Simulation summary

Calculations on Al_In with added H near the a-HfO₂/a-In₃GaZn₂O₈ interface (1.5 Å from interface 1 on the amorphous In₃GaZn₂O₈ side) with HISS (remark: one site in one model; the glass itself may hold the carrier; the passivant doesn't stay bonded at the defect; includes a wider rearrangement of the stack; its depth differs with its charge; the same calculation in HSE06 missed its lab check) yield an Et − Ev (+3/+1), a-In₃GaZn₂O₈ of 0.69 eV.
With HSE06 hybrid DFT, we obtain for V_O with 2 added H near the a-Al₂O₃/a-In₃GaZn₂O₈ interface (5.2 Å from interface 1 on the amorphous Al₂O₃ side) (remark: one site in one model; the passivant doesn't stay bonded at the defect; this method missed its lab check) an Et − Ev (+4/+2), a-In₃GaZn₂O₈ of 1.70 eV.